With r2SCAN meta-GGA, we obtain for the Al-C pair (Al on Mo's site and interstitial C) in Mo (Im-3m) (108-site supercell, 2.22 Å apart, sharing 4 host neighbours, C beside 5 Mo) a closest C-Mo contact of 1.93 Å.